Li2SnGeS4 (I-42m) was studied in r2SCAN meta-GGA, where its electron effective mass equals 0.33 m0.

Within r2SCAN meta-GGA, La$_4$Na$_2$OS$_{11}$Ta$_2$ (P1, No. 1) is found to have an electron effective mass of 0.96 m0.

Within DFT (PBEsol), CsSbSTe (R3m) is found to have an electron effective mass of 0.16 m0.

Ba2SnO4 (Fddd) was studied in r2SCAN+rVV10, where its electron effective mass equals 0.42 m0.

Within vdW-DF3-opt2, ordered GaTe$_{0.25}$Se$_{0.25}$S$_{0.5}$ (R3m, No. 160) (remark: doubtful: the gap is so narrow that the bands may be inverted) is found to have an electron effective mass of 0.12 m0.

Within TASK, ordered BeCd$_{0.5}$Zn$_{1.5}$Se$_3$ (P3m1, No. 156) is found to have an electron effective mass of 0.20 m0.

Within r2SCAN meta-GGA, AuLuOSe (Cmme, No. 67) is found to have an electron effective mass of 0.84 m0.

Within DFT (PBEsol), AlCaInS$_4$ (Cmcm, No. 63) is found to have an electron effective mass of 0.26 m0.

I$_3$Li$_7$O$_2$ (I4/mmm, No. 139) was studied in DFT-LDA (remark: doubtful), where its electron effective mass equals 0.89 m0.

Within r2SCAN meta-GGA, RbCdCl$_3$ (rubidium cadmium trichloride) (P6$_3$/mmc, No. 194) is found to have an electron effective mass of 0.43 m0.

Within TM, AlIn$_2$LaO$_6$ (R$\bar{3}$, No. 148) is found to have an electron effective mass of 0.37 m0.

ordered Ba$_{0.5}$Sr$_{0.5}$IBr (Pmn2$_1$, No. 31) was studied in r2SCAN+D3(BJ), where its electron effective mass equals 0.52 m0.

PS$_3$Tl$_3$ (R3m, No. 160) was studied in DFT (PBEsol), where its electron effective mass equals 0.39 m0.

ordered Mg$_{0.2}$Cd$_{0.8}$Se$_{0.4}$Te$_{0.6}$ (R3m, No. 160) was studied in DFT (PBEsol), where its electron effective mass equals 0.07 m0.

ordered BeSnP$_{1.5}$Sb$_{0.5}$ (C2, No. 5) was studied in r2SCAN meta-GGA, where its electron effective mass equals 0.34 m0.

AgBSeTe (I2$_1$2$_1$2$_1$, No. 24) was studied in OFR2, where its electron effective mass equals 0.20 m0.

Within r2SCAN meta-GGA, InTe$_2$Y (R$\bar{3}$m, No. 166) (remark: doubtful: the gap is so narrow that the bands may be inverted) is found to have an electron effective mass of 0.56 m0.

Within DFT (PBEsol), ordered Mg$_{0.5}$Hg$_{0.5}$PbTe$_2$ (Pm, No. 6) is found to have an electron effective mass of 0.15 m0.

MgMoO4 (C2/c) was studied in r2SCAN meta-GGA (remark: doubtful), where its electron effective mass equals 4.38 m0.

Ge$_3$Hf$_3$N$_8$ (R$\bar{3}$m, No. 166) was studied in DFT (PBEsol), where its electron effective mass equals 0.50 m0.

Within r2SCAN meta-GGA, NaLiSnO3 (C2) is found to have an electron effective mass of 0.42 m0.

Within r2SCAN meta-GGA, In3GaAlP5 (Cm) is found to have an electron effective mass of 0.13 m0.

Within SCAN, ordered SrS$_{0.25}$Se$_{0.75}$ (P4/mmm, No. 123) (remark: doubtful) is found to have an electron effective mass of 0.40 m0.

ordered In$_{0.5}$Al$_{0.5}$S (C2/c, No. 15) was studied in SG4 (remark: doubtful: the gap is so narrow that the bands may be inverted), where its electron effective mass equals 0.16 m0.

Na$_2$Ge$_2$O$_5$ (sodium digermanate) (C2/m, No. 12) was studied in DFT (PBEsol), where its electron effective mass equals 0.33 m0.

LiScSSe (P3m1) was studied in WC, where its electron effective mass equals 1.01 m0.

NaPSe$_2$ (R3m, No. 160) was studied in DFT (PBEsol) (remark: doubtful: the gap is so narrow that the bands may be inverted), where its electron effective mass equals 0.15 m0.

AgScSeTe (R$\bar{3}$m, No. 166) was studied in HSE06 hybrid DFT (remark: doubtful), where its electron effective mass equals 0.69 m0.

ordered Hg$_{0.25}$Cd$_{0.75}$Se$_{0.5}$Te$_{0.5}$ (Cmm2, No. 35) was studied in r2SCAN meta-GGA, where its electron effective mass equals 0.05 m0.

Within rMS-RPBEl, AgGaMgSe$_3$ (Cm, No. 8) is found to have an electron effective mass of 0.13 m0.

Be$_2$Mg$_3$Se$_5$ (R3m, No. 160) was studied in DFT (PBEsol), where its electron effective mass equals 0.20 m0.

Within SCAN+rVV10, BaH$_2$Pt (R$\bar{3}$m, No. 166) is found to have an electron effective mass of 0.41 m0.